Calculated properties

Task: estimate the DFT (r2SCAN) result for Zr2Rh3Cu4 (C2/m).
Answer: average interband ε₂ between 800 and 2500 nm 38

Task: estimate the DFT (r2SCAN) result for ZrTi3Mn2 intermetallic (P4/mmm, No. 123).
Answer: average interband ε₂ between 800 and 2500 nm 44

Q: What does r2SCAN+rVV10 give for SrNbP (strontium niobium phosphide) (P4/nmm, No. 129)?
A: The average interband ε₂ between 800 and 2500 nm is 15.

Q: What does DFT (r2SCAN) give for Ba3Co4Si16 (I4/mmm)?
A: The average interband ε₂ between 800 and 2500 nm is 47.